DFT results

| compound | symmetry | method | mean atomic volume [A^3/atom] |
|---|---|---|---|
| CsK2Cd3Sb3 | P6_3/mcm | r²SCAN+rVV10 | 36.0 |
| Sc3Zr3N2S4 | R3m | r2SCAN | 15.7 |